{"formula": "N1 Sc1 Ti1", "sg": "Pnma", "xc": "HSE06", "N(E) within ~0.4 eV of EF [states/eV per atom]": 0.511}
{"formula": "CaTiF6", "sg": "C2/m", "case": "(100) surface, 8.2 Å film", "xc": "HSE06", "theoretical VBM–CBM gap [eV]": 7.1}
{"formula": "C4 Hf3 W1", "sg": "C2/m", "xc": "r2SCAN+SOC", "N(E) within ~0.4 eV of EF [states/eV per atom]": 0.203}
{"formula": "La2AgCu", "sg": "Pmn21", "case": "(100) surface, 4.7 Å film", "xc": "BLYP", "remark": "doubtful: it includes the strain energy of another functional's geometry", "specific surface energy [J m⁻²]": 0.8}